{"compound": "La2BaO4", "space_group": "Cmcm, No. 63", "system": "uniaxially strained by -0.75% along [100]", "method": "GGA-PBEsol", "electron effective mass [m₀]": 0.74}
{"compound": "C4H6N6O3", "space_group": "C2/c, No. 15", "system": "under 2 GPa", "method": "DD-RSH-CAM", "calculated minimum vertical band gap [eV]": 5.282}
{"compound": "In2CdCs4Cl12", "space_group": "R-3m, No. 166", "system": "fixed Cs4CdBi2Cl12 cell", "method": "r²SCAN", "remark": "doubtful", "direction-averaged hole mass m_h (harmonic mean) [m₀]": 2.198}
{"compound": "C6H2B2Cl2Se4", "space_group": "P-1, No. 2", "system": "under 2 GPa", "method": "rVV10", "remark": "doubtful", "direction-averaged hole mass m_h (harmonic mean) [m₀]": 1.740}
{"compound": "magnesium telluride", "space_group": "P42/mnm, No. 136", "system": "uniaxially strained by -0.5% along [100]", "method": "HSE06+BSE", "R(589 nm) [%]": 21.54, "refractive index at 589 nm": 2.732}
{"compound": "PdPtCo2", "space_group": "Pmmm, No. 47", "method": "N12", "net magnetic moment μ [μ_B/atom]": 1.06}
{"compound": "Cd2Mg4S5Se", "space_group": "P3m1", "system": "+4.5% shear strain between [11-20] and [0001]", "method": "HSE", "⟨d_NN⟩ [angstrom]": 2.484, "minimum first-shell coordination distance d_min of Se [angstrom]": 2.575, "longest Se bond length in the first coordination shell [angstrom]": 2.608}
{"compound": "Ga3Ru2Mg2", "space_group": "C2/m, No. 12", "method": "r²SCAN", "ΔE_f [eV per atom]": -0.26}
{"compound": "CaOsN3", "space_group": "Cmcm", "method": "PET-OMat-S (machine-learned potential)", "remark": "without LO-TO splitting", "highest-frequency Γ mode without LO–TO splitting [cm^-1]": 1396}
{"compound": "Pt4S3Se3Te2", "space_group": "Cm", "method": "DFT-LDA", "mean density of states in a window of roughly ±0.4 eV centred on E_F [states/eV per atom]": 0.330}
{"compound": "GaAlSb2", "space_group": "Pmm2", "method": "DFT-LDA", "calculated E_g [eV]": 0.50}
{"compound": "SRO", "space_group": "Imma, No. 74", "system": "(010) in-plane biaxial strain of +2%", "method": "r²SCAN", "remark": "doubtful", "E(ε) − E(0) [meV/atom]": 10.83}
{"compound": "Rh5VNb4", "space_group": "P4/mmm, No. 123", "method": "BEEF-vdW", "remark": "doubtful: it includes the strain energy of another functional's geometry", "ΔE_f [eV per atom]": -0.40}
{"compound": "SnTiHfS6", "space_group": "P3m1, No. 156", "method": "HSE", "calculated minimum vertical band gap [eV]": 1.488}
{"compound": "Ga2Cu2Eu", "space_group": "P4/nmm, No. 129", "method": "HSE12", "mean density of states in a window of roughly ±0.2 eV centred on E_F [states/eV per atom]": 0.392, "spin polarization near the Fermi level [%]": -1.95, "maximum atom-resolved spin moment [Bohr magnetons]": 6.995}
{"compound": "SnLu4SiS2", "space_group": "I-4m2, No. 119", "method": "SevenNet-0 (machine-learned potential)", "min. optical phonon freq. at Γ (imag. as negative) [cm^-1]": 33.30}
{"compound": "SnCu2BeSe4", "space_group": "Aem2, No. 39", "method": "DFT-LDA", "mean density of states in a window of roughly ±0.4 eV centred on E_F [states/eV per atom]": 0.286}
{"compound": "BiNi2GaO6", "space_group": "R3", "system": "-2.4% biaxial strain in the (11-20) plane", "method": "HSE", "unit-cell edge length a [angstrom]": 5.068, "c-axis lattice parameter [angstrom]": 13.64, "ρ_calc [g/cc]": 7.906, "⟨d_NN⟩ [angstrom]": 1.925, "minimum first-shell coordination distance d_min of Ni [angstrom]": 1.829, "longest Ni bond length in the first coordination shell [angstrom]": 2.170}
{"compound": "CoRuMo", "space_group": "Amm2, No. 38", "system": "(001) in-plane biaxial strain of -1%", "method": "DFT-LDA", "mean density of states in a window of roughly ±0.2 eV centred on E_F [states/eV per atom]": 0.959}
{"compound": "AuZnRbTe2", "space_group": "Cmme, No. 67", "system": "(010) biaxial strain, ε_∥ = +2.4%, ε_⊥ = 0", "method": "HSE", "calculated E_g [eV]": 2.08}
{"compound": "W2TiO8", "space_group": "P-3m1, No. 164", "system": "fixed ZrW2O8 cell", "method": "HSE06+D3", "electron effective mass [m₀]": 0.92}
{"compound": "CaGeBr6", "space_group": "Fm-3m, No. 225", "method": "HSE", "ΔE_f [eV per atom]": -0.98}
{"compound": "SnIn2MnO6", "space_group": "R3, No. 146", "method": "r²SCAN", "mean density of states in a window of roughly ±0.2 eV centred on E_F [states/eV per atom]": 0.124, "spin polarization near the Fermi level [%]": 99.72, "maximum atom-resolved spin moment [Bohr magnetons]": 4.527}
{"compound": "SnGe2SiSe8", "space_group": "P-4, No. 81", "method": "MS-PBEl", "remark": "doubtful: it relaxed to a cell whose proportions differ from the given one's by over 8%", "optical transition energy (median) [eV]": 5.001}